crystal	space group	system	method	remark	result
alpha-quartz SiO2	P3221	Hf on Si's site next to Zr on Si's site, charge -1, spin 1/2, about C1 symmetry, nucleus: O with 1 Si at 1.59 Å and 1 Hf at 1.95 Å, 4.65 Å from the atom with the most spin	r2SCAN on HSE06 geometries	a lower, rearranged state exists	quadrupolar coupling constant χ of oxygen-17 -2.61 MHz; atomic spin population (Voronoi partitioning) 0.019 electrons
the reaction AlH3(N(CH3)3)* → AlH2(N(CH3)3)* + H* on Al/Co-terminated CoAl(110) precovered with 14.3 Al per nm²	-	0.91 nm² cell	r2SCAN+rVV10//rev-vdW-DF2	the same calculation in rev-vdW-DF2 missed its lab check on clean surfaces' barriers; the barrier may be too high, as the path starts above the reactants' lowest state; the slab's lower magnetic state isn't used	activation barrier relative to the adsorbed reactant 0.43 eV; energy of the activated complex relative to the reactant in the gas phase -1.43 eV; coverage-induced shift of the transition-state energy from its clean-surface value, both relative to the gas phase 2.44 eV
a-In–Ga–Zn–O with cation ratio In:Ga:Zn = 3:2:1	-	Ga atom (bonded to 5 O; 3.22 Å from the defect) at an O vacancy holding one H (charge -1; as H on metal; the missing O was bonded to 1 In, 1 Ga and 2 Zn; nearest metals Ga at 1.8 Å, Zn at 2.1 Å, In at 2.4 Å, Zn at 2.7 Å and Ga at 3.2 Å)	r2SCAN	such values missed their lab check; a learned potential made the glass; it may ionize in a larger cell; metals trap two of the electrons, and in HSE06 such forms are almost never as stable as charge +1; the sign means little, as η is near 1	nuclear quadrupole coupling constant C_Q of ⁷¹Ga -7.6 MHz; η$_{Q}$ 0.95
C	Fd$\bar{3}$m, #227	(Si$_{C}$ + B$_{C}$) complex, charge 0, spin 1/2, about C3v symmetry, nucleus: C with 4 C at 1.53 to 1.55 Å, 2.31 Å from the atom with the most spin, mean of 3 alike	HSE06	-	isotropic ¹³C hyperfine coupling constant 24.5 MHz; dipolar part of the ¹³C hyperfine interaction, (A∥ − A$_{iso}$)/2 5.92 MHz; atomic spin population (Voronoi partitioning) 0.043 electrons; site-projected net spin of s character (PAW sphere) 0.004 electrons; p-orbital spin population in the atom's PAW sphere 0.028 electrons